With DFT-r2SCAN, we obtain for a free-standing 0.67 nm thick (110) film of Mo (Im-3m) (3 atomic layers, with 7.1 F atoms/nm² adsorbed in an ordered layer on the top face) (remark: this method missed its lab check on elements' work functions) a (Φ<sub>top</sub> + Φ<sub>bottom</sub>)/2 of 4.99 eV. Calculations on an inhibitor layer of 2,2,6,6-tetramethyl-3,5-heptanedione (enol) (bound by Hthd → C11H19O2* + ½ H2) on bare Cu(111) (1.48 nm² cell, 0.7 molecules per nm²) with r²SCAN+rVV10 yield an electron work function of 3.80 eV. With rev-vdW-DF2//r²SCAN+rVV10, we obtain for initially bare Ru(0001), after adsorbing 4.0 N per nm² (0.76 nm² cell) (remark: r2SCAN+rVV10 missed its lab check on level shifts) a WF of 5.55 eV and a work function shift with respect to the unmodified surface of 0.31 eV.